Calculated properties

| formula | space group | system | theory | result | experiment |
|---|---|---|---|---|---|
| InGaSeTe | R3m | isolated sheet, layer count 1 | PBE+D3(BJ) | calculated direct band gap 0.477 eV | - |
| InAlNSb | R3m | - | LDA | density of states within about 0.2 eV of the Fermi energy 0.252 states/eV per atom | - |
| chalcopyrite AgGaS$_{2}$ | I$\bar{4}$2d | - | PBEsol | calculated direct band gap 0.831 eV | band gap = 2.64 eV (300 K, direct, absorption) |
| Ta$_{2}$Nb$_{2}$As$_{3}$P | P1 | - | LAK | density of states within about 0.4 eV of the Fermi energy 0.190 states/eV per atom | - |